{"compound": "PF₃-precovered Ir(111) (2.9 PF₃ per nm²) with adsorbed HCOOH", "system": "surface cell area 1.03 nm²", "method": "optB88-vdW//rev-vdW-DF2", "remark": "the same calculation in rev-vdW-DF2 missed its lab check on clean surfaces", "adsorption energy (negative if bound) [eV]": -0.81, "change in adsorption energy from the clean surface (positive if weaker) [eV]": -0.06}
{"compound": "AsH3 adsorbed on bare GaAs(110)", "system": "coverage 0.74 per nm², intact", "method": "RPBE-D3//r2SCAN+rVV10", "remark": "the same calculation in r2SCAN+rVV10 missed its lab check", "adsorption energy (negative if bound) [eV]": -0.49}
{"compound": "SiHMe3 adsorbed on Si0.5Ge0.5(100), with OH on each dimer's Si and H on its Ge, on alternate sides of the row", "system": "molecular adsorbate, areal density 0.82 nm⁻²", "method": "rev-vdW-DF2//r2SCAN+rVV10", "remark": "not checked against measurements; one random arrangement of the alloy; at best metastable, as a reacted form is lower in r2SCAN+rVV10", "adsorption energy (negative if bound) [eV]": -0.36}
{"compound": "Mo(acac)3* on Mo(110) with 9.1 O* per nm²", "system": "1.75 nm² cell, acac: acetylacetonate", "method": "optB88-vdW//rev-vdW-DF2", "remark": "the same calculation in rev-vdW-DF2 missed its lab check on clean surfaces", "adsorption energy (negative if bound) [eV]": -4.57, "change in adsorption energy from the clean surface (positive if weaker) [eV]": 1.93}
{"compound": "trisilylamine adsorbed on bare hexagonal La2O3(0001)", "system": "molecular adsorbate, areal density 0.83 nm⁻²", "method": "RPBE-D3//r2SCAN+rVV10", "remark": "not checked against measurements", "adsorption energy (negative if bound) [eV]": -0.56}
{"compound": "chd adsorbed on Ru(0001) precovered with 1.9 (Cp) per nm²", "system": "1.59 nm² cell, chd: 1,3-cyclohexadiene", "method": "rev-vdW-DF2", "remark": "this method missed its lab check on clean surfaces", "adsorption energy (negative if bound) [eV]": -2.06}
{"compound": "Cl* on Si-terminated TaSi₂(101̄2) with CH₃O* preadsorbed at a coverage of 7.9 nm⁻²", "system": "surface cell area 1.53 nm²", "method": "RPBE//rev-vdW-DF2", "remark": "the same calculation in rev-vdW-DF2 missed its lab check on clean surfaces; the surface itself rearranges; the layer rearranges into a lower form than its reference; an adsorbed state may be short-lived; the layer has a lower arrangement that the search missed; the search may have missed a lower arrangement of the layer; may include a further rebuilding of the surface", "adsorption energy (negative if bound) [eV]": -2.44}
{"compound": "CuI adsorbed on Al-terminated θ-CuAl2(001) precovered with 6.8 CH3 per nm²", "system": "1.46 nm² cell", "method": "optB88-vdW//rev-vdW-DF2", "remark": "the same calculation in rev-vdW-DF2 missed its lab check on clean surfaces; the surface itself rearranges; the layer rearranges into a higher form than its reference, and a lower one may exist", "adsorption energy (negative if bound) [eV]": -2.86, "change in adsorption energy from the clean surface (positive if weaker) [eV]": 0.32}
{"compound": "Si2Cl6 adsorbed on Si-terminated CoSi2(111) precovered with 8.1 Cl per nm²", "system": "1.12 nm² cell", "method": "r2SCAN+rVV10//rev-vdW-DF2", "remark": "the same calculation in rev-vdW-DF2 missed its lab check on clean surfaces; the surface itself rearranges", "adsorption energy (negative if bound) [eV]": -0.38, "change in adsorption energy from the clean surface (positive if weaker) [eV]": 0.13}
{"compound": "H₂O₂(ads) on Rh(111) with an initial EtCp coverage of 1.9 per nm²", "system": "surface cell area 1.57 nm²", "method": "r2SCAN+rVV10//rev-vdW-DF2", "remark": "the same calculation in rev-vdW-DF2 missed its lab check on clean surfaces; the slab's lower magnetic state isn't used", "adsorption energy (negative if bound) [eV]": -0.75}
{"compound": "Ni(CO)₄ adsorbate on delta-Ni₂Si(100) indexed with b < a < c, Ni termination, precovered with N(CH₃)₂ at 2.9 nm⁻²", "system": "surface cell area 1.05 nm²", "method": "r2SCAN+rVV10//rev-vdW-DF2", "remark": "the same calculation in rev-vdW-DF2 missed its lab check on clean surfaces; may include the slab's own magnetism; the layer rearranges into a higher form than its reference, and a lower one may exist; an adsorbed state may be short-lived; it may split as it lands", "adsorption energy (negative if bound) [eV]": -2.12, "change in adsorption energy from the clean surface (positive if weaker) [eV]": 0.09}
{"compound": "acetylacetone (enol) adsorbed on GaN(0001), with three F for every four top Ga atoms", "system": "molecular adsorbate, areal density 0.95 nm⁻²", "method": "r2SCAN+rVV10", "remark": "not checked against measurements; the slab has an unscreened polarization field; a bond of the surface opens", "adsorption energy (negative if bound) [eV]": -2.88}
{"compound": "Ti(NMe2)4 adsorbed on Si(111), with one Cl on each top Si atom", "system": "molecular adsorbate, areal density 0.87 nm⁻²", "method": "RPBE-D3//r2SCAN+rVV10", "remark": "not checked against measurements; the gap nearly closes, so it's sensitive to the cell and method", "adsorption energy (negative if bound) [eV]": -0.54}
{"compound": "acetic acid adsorbed on bare IrO2(110)", "system": "coverage 0.83 per nm², intact", "method": "r2SCAN+rVV10", "remark": "this method missed its lab check; the thin slab distorts; at best metastable, as a reacted form is lower in r2SCAN+rVV10", "adsorption energy (negative if bound) [eV]": -2.11}
{"compound": "SiHCl3 adsorbed on Ru/Si-terminated CsCl-type RuSi(110) precovered with 2.1 tmm per nm²", "system": "0.97 nm² cell, tmm: trimethylenemethane", "method": "r2SCAN+rVV10//rev-vdW-DF2", "remark": "the same calculation in rev-vdW-DF2 missed its lab check on clean surfaces; it may split as it lands", "adsorption energy (negative if bound) [eV]": -0.50}
{"compound": "ClF₃/h-BN (freestanding monolayer)", "system": "molecular adsorbate, areal density 0.74 nm⁻²", "method": "HSE06-D3//r2SCAN+rVV10", "remark": "not checked against measurements", "adsorption energy (negative if bound) [eV]": -0.23}
{"compound": "C₂H₆ adsorbed on fluorinated bixbyite In₂O₃(111) with 3.4 bridging F per nm²", "system": "molecular adsorbate, areal density 0.56 nm⁻²", "method": "ωB97M-V//r2SCAN+rVV10", "remark": "not checked against measurements", "adsorption energy (negative if bound) [eV]": -0.45}
{"compound": "AsH₃ adsorbed on a bare AlN(101̄0) slab", "system": "molecular adsorbate, areal density 1.08 nm⁻²", "method": "HSE06-D3//r2SCAN+rVV10", "remark": "not checked against measurements; at best metastable, as a reacted form is lower in r2SCAN+rVV10", "adsorption energy (negative if bound) [eV]": -1.14}
{"compound": "BF₃ adsorbed on fluorinated β-Ga₂O₃(010) with 2.9 terminal and 8.7 bridging F per nm²", "system": "molecular adsorbate, areal density 0.73 nm⁻²", "method": "r2SCAN+rVV10", "remark": "not checked against measurements; the surface is metastable, as it has a lower form", "adsorption energy (negative if bound) [eV]": -1.24}
{"compound": "Ru(C6H6)(chd) adsorbed on Al-terminated RuAl(100) precovered with 14.9 Al per nm²", "system": "1.61 nm² cell, chd: 1,3-cyclohexadiene", "method": "RPBE//rev-vdW-DF2", "remark": "the same calculation in rev-vdW-DF2 missed its lab check on clean surfaces; the layer is metastable", "adsorption energy (negative if bound) [eV]": 0.33, "change in adsorption energy from the clean surface (positive if weaker) [eV]": 0.12}
{"compound": "MoO₂Br₂ on Si-terminated tetragonal MoSi₂(112) with 7.3 preadsorbed H atoms per nm²", "system": "surface cell area 1.24 nm²", "method": "r2SCAN+rVV10//rev-vdW-DF2", "remark": "the same calculation in rev-vdW-DF2 missed its lab check on clean surfaces; the surface itself rearranges; the layer rearranges into a higher form than its reference, and a lower one may exist", "adsorption energy (negative if bound) [eV]": -3.40}
{"compound": "WCl₅ on bare beta-Si₃N₄(0001)", "system": "molecular adsorbate, areal density 0.67 nm⁻²", "method": "RPBE-D3//r2SCAN+rVV10", "remark": "not checked against measurements; partly dissociated, with a bond stretched by over 18%; the surface is metastable, as it has a lower form", "adsorption energy (negative if bound) [eV]": -4.58}
{"compound": "CO adsorbed on a bare GaSb(110) slab", "system": "molecular adsorbate, areal density 0.63 nm⁻²", "method": "rev-vdW-DF2//r2SCAN+rVV10", "remark": "the same calculation in r2SCAN+rVV10 missed its lab check", "adsorption energy (negative if bound) [eV]": -0.40}
{"compound": "EtOH adsorbed on a free monolayer of MoSe2", "system": "molecular adsorbate, areal density 0.66 nm⁻²", "method": "r2SCAN+rVV10", "remark": "not checked against measurements", "adsorption energy (negative if bound) [eV]": -0.29}